Computed values

reaction Al(EtCp)Cl* → Al(EtCp)* + Cl* on Al/Ru-terminated RuAl(110) by optB88-vdW//rev-vdW-DF2 (remark: this method puts whole depositions too far uphill; an adsorbate's ring lies on the surface, and has nearly left its metal) -> ΔE_rxn (species adsorbed separately) 0.26 eV
otherwise clean Ge(001)-2×1, reaction SiH2Cl* → SiHCl* + H* (decomposition of an adsorbed fragment; the group's H moves to a surface Ge atom that is three or more bonds from its site, and its Si atom bonds to a surface Ge atom that is two bonds from its site) at the two atoms of one dimer (Ge-SiH2Cl and Ge-Cl), 2.56 nm² cell by rev-vdW-DF2//r2SCAN+rVV10 (remark: not checked against measurements; the reference surface relaxed to a lower form) -> ΔE_r to the product at the lowest-energy site found -0.03 eV